Calculated properties

* BaSi2Se5 (I-42d): DFT (r2SCAN) magnetic moment 0.00 μB/atom
* PrRhGe2 (Cmcm): DFT (r2SCAN) (remark: 4f moments left out) magnetic moment 0.00 μB/atom
* CsSc20S22 (Pmm2): r2SCAN+rVV10 magnetic moment 0.00 μB/atom
* Zr36ReAl17C18 (P-6m2): DFT (r2SCAN) (remark: the magnetic order is undecided) magnetic moment 0.01 μB/atom
* Mg3Zn5Pt4O16 (P2/m): hybrid DFT (HSE06) magnetic moment 0.00 μB/atom
* KBa3Cu3P3 (R3m): r2SCAN+rVV10 magnetic moment 0.00 μB/atom
* LiTaSiO5 (P21/c): DFT (r2SCAN) magnetic moment 0.00 μB/atom
* LiZn2BS4 (Pmc21): DFT (r2SCAN) magnetic moment 0.00 μB/atom
* Mg3WO6 (I4/mmm): r2SCAN+rVV10 magnetic moment 0.00 μB/atom
* TlRu2O6 (Fd-3m): DFT (r2SCAN) magnetic moment 0.00 μB/atom
* CeHfN2 (R-3m): DFT (r2SCAN) (remark: the magnetic order is undecided) magnetic moment 0.00 μB/atom
* Pt2Nb4N3 (R-3m): DFT (r2SCAN) magnetic moment 0.00 μB/atom
* MoSeS (P-3m1): rev-vdW-DF2 magnetic moment 0.00 μB/atom
* Ni3Pd2Ag (P-1): DFT (r2SCAN) (remark: the magnetic order is undecided) magnetic moment 0.40 μB/atom
* Cd15PbGe8Si8P32 (P1): r2SCANh magnetic moment 0.00 μB/atom
* Zr5Pt2In4 (Pnnm): DFT (r2SCAN) magnetic moment 0.00 μB/atom
* Li4Ag9Te2 (P-3): DFT (r2SCAN) magnetic moment 0.00 μB/atom
* CsTi6O6N3 (P-31m): DFT (PBEsol) magnetic moment 0.00 μB/atom
* WPt3 (I4/mmm): DFT (r2SCAN) magnetic moment 0.00 μB/atom
* MgHf2N3 (Pnma): DFT (r2SCAN) magnetic moment 0.00 μB/atom
* LiGe2N3 (Cmc21): DFT (r2SCAN) magnetic moment 0.00 μB/atom
* Ga4SbAsP2 (Pc): r2SCAN+rVV10 magnetic moment 0.00 μB/atom
* TaMoSe (P4/nmm): rev-vdW-DF2 magnetic moment 0.00 μB/atom
* AuV13Mo14O77 (R3): r2SCAN+rVV10 magnetic moment 0.00 μB/atom
* Tl3CrSe3 (P21/m): r2SCAN+rVV10 magnetic moment 0.00 μB/atom
* K4Ta5W10N20 (Amm2): r2SCAN+rVV10 magnetic moment 0.00 μB/atom
* TaSeCl (C2/m): vdW-DF-cx magnetic moment 0.00 μB/atom
* GeO2 (R-3): DFT (r2SCAN) magnetic moment 0.00 μB/atom
* ZrTaRu2SbTe (P-4m2): DFT (r2SCAN) magnetic moment 0.00 μB/atom
* CrTi3O8 (Pmmm): DFT (r2SCAN) (remark: the magnetic order is undecided) magnetic moment 0.17 μB/atom
* tetragonal perovskite SrHfO3: DFT (r2SCAN) magnetic moment 0.00 μB/atom
* Ti2NiCu3Al2 (Pn-3m): DFT (r2SCAN) magnetic moment 0.00 μB/atom